compound; space group; theory; result
L12 Ni3Pd; -; DFT-PBEsol; "elastic constant C44 126.1 GPa; largest spin moment on one atom 0.704 μB; Poisson's ratio (Hill average) 0.312; longitudinal speed of sound in a polycrystal 5.768 km/s; transverse speed of sound in a polycrystal 3.018 km/s; elastic Debye temperature 444.9 K"
Nb3TaC3Si; P3m1; MACE-MPA-0 (machine-learned potential); "elastic constant C44 158.9 GPa; Poisson's ratio (Hill average) 0.292; longitudinal speed of sound in a polycrystal 7.011 km/s; transverse speed of sound in a polycrystal 3.800 km/s; elastic Debye temperature 542.7 K"
Sn3S2Se; P-3m1; PET-MAD-S 1.6 (machine-learned potential); "elastic constant C44 40.77 GPa; Poisson's ratio (Hill average) 0.282; longitudinal speed of sound in a polycrystal 4.077 km/s; transverse speed of sound in a polycrystal 2.246 km/s; elastic Debye temperature 252.9 K"
ordered AlAs0.75Sb0.25; P3m1; SevenNet-l3i5+D3(BJ) (machine-learned potential); "elastic constant C44 22.72 GPa; Poisson's ratio (Hill average) 0.319; Vickers hardness (empirical estimate) 3.991 GPa; longitudinal speed of sound in a polycrystal 5.063 km/s; transverse speed of sound in a polycrystal 2.611 km/s; elastic Debye temperature 300.4 K"
Al2SeS; R3m; PET-OMat-S+D3(BJ) (machine-learned potential); elastic constant C44 10.19 GPa
P4Sn3; P63/m; DFT-PBE; elastic constant C44 13.23 GPa
HgSiTe4Zn; I-4; PET-OMAD-S (machine-learned potential); elastic constant C44 22.29 GPa
C2N2Nb3Ta; R-3m; MACE-MPA-0 (machine-learned potential); "elastic constant C44 170.0 GPa; Poisson's ratio (Hill average) 0.349; longitudinal speed of sound in a polycrystal 7.185 km/s; transverse speed of sound in a polycrystal 3.458 km/s; elastic Debye temperature 518.1 K"